Calculated properties

At the RPBE ΔSCF on r2SCAN+rVV10 geometries level, a B atom (bonded to 3 Cl, and to Ir of the surface) of intact adsorbed BCl3 on Ir(111) (clean surface) (surface coverage 0.98 nm⁻²) (remark: not checked against measurements; at best metastable, as a reacted form is lower) shows a B 1s BE shift from B with 3 bonded Cl neighbors in BCl3 vapor (WF of the adsorbate-free surface added) of -3.52 eV.
At the r2SCAN+rVV10 level, the reaction thiophene → C4H4S* (with its ring open) on bare Ru(0001) slab (1.01 nm² supercell) (remark: not checked against measurements) shows a reaction energy from the separated reactants to the adsorbed products of -4.03 eV.
At the scalar-relativistic MP2 level, the He + Hg system (two neutral atoms in free space) (state: lowest found, energy reference: free atoms) (remark: not checked against measurements) shows a two-body interaction energy at 0.35 Å separation of 734.8 eV, a two-body interaction energy at 0.4 Å separation of 519.8 eV, a two-body interaction energy at 0.45 Å separation of 375.0 eV, a two-body interaction energy at 0.5 Å separation of 275.6 eV, a two-body interaction energy at 0.6 Å separation of 157.0 eV and a two-body interaction energy at 0.7 Å separation of 94.85 eV.
According to DFT (PBEsol), an isolated [100] wire in vacuum, 0.45 nm in diameter, of cubic AlCo (Pm-3m, cubic) (4 atoms per unit cell, composition Al2Co2) has a fraction of bulk bonds broken in the ideal cut (bond cutoff 2.93 Å) of 50 % and a fraction of undercoordinated atoms in the ideal bulk-cut structure of 100 %.
According to HSE06 on r2SCAN geometries, interstitial lithium at a prismatic stacking fault lying in the (11-20) plane of hexagonal ZnO (P6_3mc, hexagonal) (R = 1/2[1-101], q = +1) (remark: not checked against measurements) has a defect–fault interaction energy at the energetically preferred fault site, negative if attractive of -0.482 eV.
According to HSE06 on r2SCAN geometries, a Zn atom (bonded to 4 O at 1.87 to 2.09 Å) in amorphous indium-zinc oxide (1:1 In:Zn) (quenched, defect-free, sample ID 4) (remark: such values missed their lab check; a learned potential made the glass) has a C_Q(⁶⁷Zn) of 29.1 MHz.
According to DFT (r2SCAN), an In atom (bonded to 6 O; 3.26 Å from the defect) at interstitial H (charge -1; as H on metal; nearest metals In at 1.8 Å, In at 2.0 Å, In at 2.8 Å, In at 3.2 Å and In at 3.3 Å) in In2O3 in the amorphous phase (remark: not checked against measurements; a learned potential made the glass; usually not the lowest form at this charge; without the cell's charged background, about 0.2 eV higher per unit of positive charge; with the core hole its sign may differ) has an In 1s binding energy shift without final-state effects, relative to the In average in the defect-free film of 0.35 eV and an initial-state In 1s core-level binding energy shift relative to the same atom in the defect-free structure of 0.08 eV.
At the r2SCAN+rVV10 level, the reaction HCl(g) → Cl(surface) + 1/2 H2(g) on Pt(111) surface carrying 3.7 adsorbed chlorine atoms per nm², with no termination before adsorption (0.80 nm² surface cell) (remark: this method missed its lab check; r2SCAN+rVV10's magnetism here may be an artefact) shows a mean reaction energy between zero coverage and this coverage of -0.65 eV.
According to PBEsol on r2SCAN geometries, an extra Ru atom in amorphous Ta4N5 (relaxed from the largest voids, mean over sites) (remark: not checked against measurements; a learned potential made the glass; the glass settled further at some sites) has a heat of solution relative to bulk Ru of 0.76 eV.
According to binary-encounter-Bethe (BEB) theory on Hartree-Fock orbitals with an ωB97M-V threshold, gaseous RhMe2 (name: dimethylrhodium) (remark: not checked against measurements; Hartree-Fock's electronic state may differ from DFT's) has an ionization rate constant K_iz for Maxwellian electrons at T_e = 2 eV of 4.5e-16 m³/s, an ionization rate constant K_iz for Maxwellian electrons at T_e = 3 eV of 3.2e-15 m³/s, an ionization rate constant K_iz for Maxwellian electrons at T_e = 5 eV of 1.9e-14 m³/s and an ionization rate constant K_iz for Maxwellian electrons at T_e = 10 eV of 9e-14 m³/s.
At the PBE0-D3(BJ)/SMD//B3LYP-D4 level, the oxidative attack of H2O2 on the Ga–P bond of the GaCl2(H2O)–PH2 cluster model of GaP in water (3 additional explicit water molecules, 1 M etchant, stepwise oxidation) (remark: this method missed its lab check; B3LYP-D4 and ωB97M-V disagree, so the saddle may be misplaced; the metal has fewer neighbors than in many solids, so may react far more easily than its film; the metal may hold too few waters; ωB97M-V's barriers on metals are below measured ones) shows a Gibbs free energy barrier at 25 °C (largest rise from the reactants or any preceding minimum) of 80.1 kJ/mol and a log10 of the Eyring rate constant per bond (s⁻¹) at 25 °C and 1 M etchant of -1.2.
According to PBEsol on r2SCAN geometries, Ni in solid solution in cubic TiC (Fm-3m, cubic) (element-rich limits at μ_i = μ_i(pure element) or where a vacancy formation energy reaches zero, other compounds neglected) (remark: not checked against measurements) has an equilibrium E_a for interstitial diffusion from the ground-state site, Ti-rich of 3.73 eV and an equilibrium E_a for interstitial diffusion from the ground-state site, C-rich of 3.58 eV.